Computed values

Compound & Symmetry & Method & Remark & Heat of formation [eV atom⁻¹] & measured \\
\hline
NbTaO$_{5}$ & I4mm & DFT-r2SCAN & doubtful: it includes the strain energy of another functional's geometry & -2.8 & - \\
AuPt$_{3}$ & Pm$\bar{3}$m & DFT (LDA) & doubtful: it includes the strain energy of another functional's geometry & 0.1 & - \\
ScGe$_{2}$BiSe$_{5}$ & P3m1 & DFT (LDA) & doubtful: it includes the strain energy of another functional's geometry & -0.6 & - \\
ordered NiGe$_{0.25}$Si$_{0.75}$ & Pm & DFT-PBEsol & - & -0.5 & - \\
Zn$_{2}$HgMg$_{3}$O$_{6}$ & P3m1 & DFT-r2SCAN & - & -2.0 & - \\
ordered Mg$_{0.5}$Hg$_{0.5}$S & R3m & PBE+D3 & - & -0.9 & - \\
ordered In$_{0.5}$Al$_{0.5}$N & Pm & PET-OMat-S (machine-learned potential) & - & -0.3 & - \\
FeCrY$_{2}$O$_{6}$ & P2$_{1}$/c & PBE+U & - & -3.1 & - \\
Sn$_{3}$NbS$_{4}$Se$_{4}$ & Pm & DFT-r2SCAN & doubtful: it includes the strain energy of another functional's geometry & -0.4 & - \\
Co$_{2}$ScGe$_{2}$ & Pbcm & DFT-PBE & - & -0.5 & - \\
WSiC$_{2}$ & P$\bar{4}$m2 & DFT-r2SCAN & - & 0.4 & - \\
Ta2O5 & Cmmm & SevenNet-l3i5 (machine-learned potential) & - & -2.8 & Ta2O5 (phase not stated): formation enthalpy = -2020 kJ/mol \\